{"compound": "Ba2As", "space_group": "Cmce", "method": "r2SCAN+rVV10", "plasma frequency [eV]": 0.79, "rms Fermi velocity [×10⁵ m/s]": 2.54, "resistivity times mean free path [×10⁻¹⁶ Ω m²]": 228, "lowest plasma frequency [eV]": 0.24, "highest plasma frequency [eV]": 1.29, "resistivity times mean free path along best axis [×10⁻¹⁶ Ω m²]": 94.7}
{"compound": "stannite HgCu2SiTe4", "system": "substitutional Cr impurity at the Cu site (CrCu)", "method": "HSE06", "transition level above valence band (+1/0) [eV]": 0.25, "transition level below conduction band (+1/0) [eV]": 0.65}
{"compound": "Ac2Br5", "space_group": "P21/m", "method": "r2SCAN+rVV10", "formation energy [eV/atom]": -2.2}
{"compound": "As2TeSe2", "space_group": "C2/m", "method": "r2SCAN + SOC", "remark": "The undoped crystal's own electrons and holes change the coefficient by 10 μV/K or more up to 10¹⁸ per cm³ at 600 K and up to 10¹⁹ at 900 K, and the second set's often at heavier doping and lower temperature too. Those values, of which some even have their sign reversed, hang on the gap, and on giving electrons and holes the same relaxation time. r2SCAN usually makes a gap too narrow. HSE06 gives these bands a gap of 0.91 eV", "undoped conductivity over relaxation time (best conducting, 300 K) [×10¹⁸ per Ω m s]": 1.2e-05, "undoped conductivity over relaxation time (second, 300 K) [×10¹⁸ per Ω m s]": 8.3e-06}